Calculated properties

According to HSE06 ΔSCF, a Ga atom (bonded to 4 O at 1.81 to 1.86 Å; 3.4 Å from the defect's centre; 0.2 Å into the amorphous In3GaZn2O8 from the interface) at an O vacancy with added NH (charge +6; 0.6 Å into the amorphous In3GaZn2O8 from the interface) in a stack of non-crystalline Al2O3 layer over a non-crystalline In3GaZn2O8 underlayer (remark: atoms' shifts narrowly missed their lab check; one small model of the interface; includes a wider rearrangement of the stack; an unsure alignment; atoms move off their sites; the passivant doesn't stay bonded at the defect) has a Ga 2p BE shift (reference: mean peak position inside the amorphous In3GaZn2O8, defect absent) of 0.66 eV. According to HSE06 ΔSCF, a Ga atom (bonded to 4 N at 1.91 to 2.05 Å; 3.2 Å from the defect's centre; 4.3 Å into the GaN from the interface at the N face (000-1) of GaN) at a Ga vacancy (charge +3; 4.2 Å into the GaN from the interface at the N face (000-1) of GaN) in a stack of Al2O3 on GaN(0001) (remark: atoms' shifts narrowly missed their lab check; one small model of the interface; the glass has partly ordered; atoms move off their sites; not converged with the cell's size) has a Ga 2p chemical shift relative to the same atom in the absence of the defect of 0.87 eV. At the PBEsol ΔSCF on r2SCAN geometries level, the N_O–Mg_Ga complex in β-gallia (C2/m) (charge 0, on the O site with 3 Ga at 1.84 to 1.94 Å and the Ga site with 6 O at 1.94 to 2.07 Å, atom: Ga with 3 O at 1.84 to 1.88 Å and 1 N at 1.93 Å, 1.9 Å from the defect) (remark: such values missed their lab check, which had only other elements) shows a Ga 2p XPS chemical shift vs. the equivalent site in the defect-free crystal of -0.02 eV and a ΔE_B(Ga 2p) relative to the perfect-crystal Ga site average of 0.05 eV. At the HSE06 ΔSCF on r2SCAN geometries level, a Ga atom (neighbours O at 1.90, 1.98, 1.99, 2.03, 2.05 and 2.11 Å; nearest metal In at 3.04 Å; 2.22 Å from the defect) at interstitial H (charge +1; as a hydroxyl; nearest metals Ga at 2.2 Å, In at 2.6 Å, In at 3.0 Å, Ga at 3.1 Å and In at 3.2 Å) in In-Ga-O in the amorphous phase (In:Ga at. ratio 3:1) (remark: not checked against measurements; a learned potential made the glass; without the cell's charged background, about 0.2 eV higher per unit of positive charge) shows a Ga 2p chemical shift in binding energy, referenced to the average of all Ga sites in the defect-free film of 0.07 eV. At the r2SCAN ΔSCF level, a Ga atom (with a share of the trapped electrons; neighbours O at 1.90, 1.91 and 1.97 Å; nearest metal Zn at 2.46 Å; 2.39 Å from the defect) at interstitial H (charge -1; as a hydroxyl; nearest metals Ga at 2.4 Å, Ga at 2.5 Å, Zn at 2.8 Å, Ga at 2.9 Å and Ga at 3.0 Å) in Ga-Zn-O in the amorphous phase (Ga:Zn at. ratio 5:1) (remark: not checked against measurements; a learned potential made the glass; metals trap two of the electrons; includes a lasting rearrangement of the glass; without the cell's charged background, about 0.2 eV higher per unit of positive charge) shows a Ga 2p chemical shift in binding energy, referenced to the average of all Ga sites in the defect-free film of -0.75 eV. According to r2SCAN ΔSCF on HSE06 geometries, a Ga atom (bonded to 1 H at 1.60 Å and 3 O at 1.81 to 1.88 Å; bonded to the added H; 0.6 Å into the β-Ga2O3 from the interface) at interstitial H (charge -1; 1.1 Å into the β-Ga2O3 from the interface) in a stack of amorphous SiO2 on the (-201) surface of β-Ga2O3 (remark: atoms' shifts narrowly missed their lab check; one small model of the interface; includes a wider rearrangement of the stack; a lower structure may be missing) has a ΔE_B(Ga 2p) relative to the mean line in defect-free β-Ga2O3 of -0.55 eV. At the r2SCAN ΔSCF level, a Ga atom (neighbours O at 1.88, 1.88, 1.89 and 1.95 Å; nearest metal Zn at 3.02 Å; 2.27 Å from the defect) at an O vacancy (charge +2; the missing O was bonded to 1 Ga and 2 Zn; nearest metals Ga at 2.3 Å, Zn at 2.4 Å, Zn at 2.9 Å, Ga at 2.9 Å and Ga at 3.1 Å) in Ga-Zn-O in the amorphous phase (Ga:Zn at. ratio 1:1) (remark: not checked against measurements; a learned potential made the glass; without the cell's charged background, about 0.2 eV higher per unit of positive charge) shows a Ga 2p chemical shift in binding energy, referenced to the average of all Ga sites in the defect-free film of 1.14 eV. According to HSE06 ΔSCF on r2SCAN geometries, a Ga atom (with a share of the trapped electrons; neighbours O at 1.91, 1.92 and 1.93 Å; nearest metal Ga at 2.47 Å; 2.02 Å from the defect) at an O vacancy (charge 0; the missing O was bonded to 2 Ga and 1 Zn; nearest metals Ga at 0.9 Å, Ga at 2.0 Å, Zn at 2.2 Å, Zn at 2.9 Å and Ga at 3.2 Å) in a-InGaZnO (In:Ga:Zn = 2:3:1) (remark: not checked against measurements; a learned potential made the glass; includes a lasting rearrangement of the glass) has a Ga 2p chemical shift in binding energy, referenced to the average of all Ga sites in the defect-free film of -0.21 eV. According to HSE06 ΔSCF on r2SCAN geometries, the point defect Au_i in GaAs (gallium(III) arsenide) (charge +1, atom: Ga with 4 As at 2.40 to 2.68 Å and 1 Au at 2.54 Å, 2.5 Å from the defect) (remark: such values missed their lab check, which had only other elements; one k-point can split like atoms by about 0.3 eV) has a Ga 2p BE shift vs. pristine crystal of 0.39 eV. At the r2SCAN ΔSCF on HSE06 geometries level, a Ga atom (bonded to 1 H at 1.70 Å and 4 O at 1.88 to 1.95 Å; bonded to the added H; 0.8 Å into the amorphous InGaZnO4 from the interface) at an O vacancy with added 2 H (charge +2; 1.7 Å into the amorphous InGaZnO4 from the interface) in a stack of amorphous Al2O3 on amorphous InGaZnO4 (remark: atoms' shifts narrowly missed their lab check; one small model of the interface) shows a Ga 2p chemical shift relative to the same atom in the absence of the defect of 0.69 eV. According to LAK ΔSCF on r2SCAN geometries, a Ga atom (with a share of the trapped electrons; neighbours O at 1.85, 1.86 and 1.90 Å; nearest metal In at 2.60 Å; 3.16 Å from the defect) at interstitial H (charge -1; as a hydroxyl; nearest metals Ga at 2.6 Å, In at 2.7 Å, Ga at 2.8 Å, Ga at 2.9 Å and Ga at 3.2 Å) in In-Ga-O in the amorphous phase (In:Ga at. ratio 1:5) (remark: not checked against measurements; a learned potential made the glass; metals trap two of the electrons, and in HSE06 such forms are almost never as stable as charge +1; includes a lasting rearrangement of the glass; without the cell's charged background, about 0.2 eV higher per unit of positive charge) has a Ga 2p chemical shift in binding energy, referenced to the average of all Ga sites in the defect-free film of -0.92 eV. According to HSE06 ΔSCF on r2SCAN geometries, a Ga atom (with a share of the trapped electrons; neighbours O at 1.78, 1.93 and 1.94 Å; nearest metal Ga at 2.39 Å; 2.5 Å from the defect) at an O vacancy holding one H (charge -1; as H on metal; the missing O was bonded to 3 Ga; nearest metals Ga at 1.9 Å, Ga at 2.2 Å, Ga at 2.5 Å, Ga at 2.5 Å and Ga at 2.9 Å) in In-Ga-O in the amorphous phase (In:Ga at. ratio 1:2) (remark: not checked against measurements; a learned potential made the glass; metals trap two of the electrons, and in HSE06 such forms are almost never as stable as charge +1; includes a lasting rearrangement of the glass; without the cell's charged background, about 0.2 eV higher per unit of positive charge) has a Ga 2p chemical shift in binding energy, referenced to the average of all Ga sites in the defect-free film of -0.87 eV.